Simulation summary

a mean-field microkinetic model on r²SCAN+rVV10//rev-vdW-DF2 (worse than guessing on published processes) gives Mo growth on Mo(110) by thermal ALD with (EtCp)2MoH2 as the precursor followed by NH3 as the co-reactant (doses: 10 Pa for 2 s then 100 Pa for 10 s, with 5 s purges) (remark: this model missed its lab check; the precursor already loosens a ligand as it lands; the model has no sink for the precursor's carbon, so any that stays limits growth; no growth of Mo, with solid C favoured; that may be false, as this functional puts deposition too far uphill) a net per-cycle Mo growth at 300 °C of 0.00 atoms/nm² and a net per-cycle Mo growth at 400 °C of 0.00 atoms/nm².